Calculated properties

AuNiPdSn (I$\bar{4}$m2)
functional: SevenNet-0 (machine-learned potential)
frequency of the lowest Γ-point optical mode (negative values denote imaginary frequencies): 73.93 1/cm

CuGe$_{2}$Sr (R$\bar{3}$m)
functional: MACE-MPA-0 (machine-learned potential)
frequency of the lowest Γ-point optical mode (negative values denote imaginary frequencies): 95.00 1/cm

GaPtV$_{6}$ (Pm$\bar{3}$)
functional: PET-OMat-S (machine-learned potential)
frequency of the lowest Γ-point optical mode (negative values denote imaginary frequencies): 112.4 1/cm

AlAs$_{2}$GaIn$_{2}$Sb$_{2}$ (Pm)
functional: hybrid DFT (HSE06)
frequency of the lowest Γ-point optical mode (negative values denote imaginary frequencies): 46.86 1/cm

Cu$_{3}$LiSe$_{4}$Ti (P$\bar{4}$3m)
functional: HISS
frequency of the lowest Γ-point optical mode (negative values denote imaginary frequencies): 66.83 1/cm

Al$_{3}$Mn$_{2}$Os (P4/mmm)
functional: DFT (PBEsol)
frequency of the lowest Γ-point optical mode (negative values denote imaginary frequencies): 129.4 1/cm

boron nitride (BN) (Fmm2), +6.75% shear deformation between [001] and [100]
functional: GFN1-xTB (tight binding)
frequency of the lowest Γ-point optical mode (negative values denote imaginary frequencies): 633.6 1/cm

CuMoNbTi (F$\bar{4}$3m)
functional: SevenNet-l3i5 (machine-learned potential)
frequency of the lowest Γ-point optical mode (negative values denote imaginary frequencies): 126.6 1/cm

As$_{4}$CsKMg$_{4}$Rb$_{2}$ (I4mm)
functional: DFT (PBEsol)
frequency of the lowest Γ-point optical mode (negative values denote imaginary frequencies): 61.58 1/cm

PtS$_{3}$Si (C2/m)
functional: rVV10
frequency of the lowest Γ-point optical mode (negative values denote imaginary frequencies): 44.75 1/cm

Hf$_{2}$NSi (Immm)
functional: PET-OMat-S (machine-learned potential)
frequency of the lowest Γ-point optical mode (negative values denote imaginary frequencies): -61.43 1/cm

Zn2SiO4 (I-42m)
functional: PET-OMat-S+D3(BJ) (machine-learned potential)
frequency of the lowest Γ-point optical mode (negative values denote imaginary frequencies): 137.8 1/cm
direction-averaged lattice contribution to the thermal conductivity at 300 K: 18.84 W/(m·K)
in-plane (⊥ c) lattice thermal conductivity at 300 K: 17.30 W/(m·K)
lattice thermal conductivity in the c direction at 300 K: 21.93 W/(m·K)
directionally averaged lattice thermal conductivity at 300 K without isotope scattering: 19.68 W/(m·K)

Al$_{5}$RhW$_{4}$ (P4/m)
functional: DFT (PBEsol)
frequency of the lowest Γ-point optical mode (negative values denote imaginary frequencies): 59.86 1/cm

AgCdCuSnTe$_{4}$ (I$\bar{4}$)
functional: DFT (r2SCAN)
frequency of the lowest Γ-point optical mode (negative values denote imaginary frequencies): 34.24 1/cm

cobalt monoboride (CoB) (Cmcm), +3.38% shear deformation between [010] and [100]
functional: DFT (PBEsol)
frequency of the lowest Γ-point optical mode (negative values denote imaginary frequencies): 202.8 1/cm

rock salt indium nitride, +1.5% [110] uniaxial strain
functional: DFT (PBEsol)
frequency of the lowest Γ-point optical mode (negative values denote imaginary frequencies): 246.3 1/cm

L12 CoPt$_{3}$, +2.4% shear deformation between [110] and [001]
functional: DFT (PBEsol)
frequency of the lowest Γ-point optical mode (negative values denote imaginary frequencies): 116.4 1/cm

FrKI2 (R-3m), (0001) in-plane biaxial strain of +3%
functional: DFT (PBEsol)
frequency of the lowest Γ-point optical mode (negative values denote imaginary frequencies): 45.43 1/cm
mean electronic dielectric constant ε$_{∞}$: 2.960
direction-averaged n(0): 1.720
double refraction (n$_{e}$ − n$_{o}$): 0.005

Cd$_{3}$HgS$_{7}$Zn$_{3}$ (R3m)
functional: DFT (r2SCAN)
frequency of the lowest Γ-point optical mode (negative values denote imaginary frequencies): 18.60 1/cm
direction-averaged lattice contribution to the thermal conductivity at 300 K: 2.292 W/(m·K)
in-plane (⊥ c) lattice thermal conductivity at 300 K: 2.841 W/(m·K)
directionally averaged lattice thermal conductivity at 300 K without isotope scattering: 2.342 W/(m·K)

Au$_{3}$Ba$_{2}$Ge (Pmm2)
functional: DFT (r2SCAN)
frequency of the lowest Γ-point optical mode (negative values denote imaginary frequencies): 45.46 1/cm

CaLaAsSe (R3m)
functional: r2SCAN+D3(BJ)
frequency of the lowest Γ-point optical mode (negative values denote imaginary frequencies): 108.1 1/cm
mean electronic dielectric constant ε$_{∞}$: 8.167
direction-averaged n(0): 2.858

Fe$_{5}$Hf (F$\bar{4}$3m), +3.6% strain along the [110] axis, no transverse cell relaxation
functional: PET-OMat-S (machine-learned potential)
frequency of the lowest Γ-point optical mode (negative values denote imaginary frequencies): 121.8 1/cm

CaMn2Bi2 (P-3m1)
functional: HISS
remark: not the ground state
frequency of the lowest Γ-point optical mode (negative values denote imaginary frequencies): 52.72 1/cm

Sr2Bi2S7 (Imma)
functional: DFT (r2SCAN)
frequency of the lowest Γ-point optical mode (negative values denote imaginary frequencies): -277.4 1/cm

La$_{3}$LuS$_{6}$ (P3m1)
functional: DFT (PBEsol)
frequency of the lowest Γ-point optical mode (negative values denote imaginary frequencies): 53.13 1/cm
mean electronic dielectric constant ε$_{∞}$: 7.514
direction-averaged n(0): 2.741
double refraction (n$_{e}$ − n$_{o}$): -0.026

hexagonal vanadium diboride
functional: PET-MAD-S 1.6 (machine-learned potential)
frequency of the lowest Γ-point optical mode (negative values denote imaginary frequencies): 461.6 1/cm

Al$_{2}$EuNiZn (I4mm)
functional: hybrid DFT (HSE06)
frequency of the lowest Γ-point optical mode (negative values denote imaginary frequencies): 101.8 1/cm

CaO$_{4}$Sr (C2)
functional: MACE-MPA-0 (machine-learned potential)
frequency of the lowest Γ-point optical mode (negative values denote imaginary frequencies): 118.3 1/cm

AlAuMg$_{2}$Te$_{4}$ (I$\bar{4}$2m)
functional: DFT (r2SCAN)
frequency of the lowest Γ-point optical mode (negative values denote imaginary frequencies): 27.12 1/cm
mean electronic dielectric constant ε$_{∞}$: 6.997
direction-averaged n(0): 2.645

CuIr$_{2}$Ta (I4/mmm), +1.6% biaxial strain parallel to (001), zero out-of-plane strain
functional: PET-MAD-S 1.6 (machine-learned potential)
frequency of the lowest Γ-point optical mode (negative values denote imaginary frequencies): 123.4 1/cm

CaCsP (P4/nmm), under 8 GPa
functional: DFT (LDA)
frequency of the lowest Γ-point optical mode (negative values denote imaginary frequencies): 68.69 1/cm

LaMoN$_{3}$ (Pmc2$_{1}$), +1.6% strain along the [010] axis, no transverse cell relaxation
functional: DFT (PBEsol)
frequency of the lowest Γ-point optical mode (negative values denote imaginary frequencies): -144.0 1/cm